DFT results

[HSEsol] tetragonal In₂Mg (space group I4/mcm): density of states within about 0.2 eV of the Fermi energy = 0.382 states/eV per atom
[SOGGA11] tetragonal PdAuAg (space group I4mm): mean atomic volume = 17 A^3/atom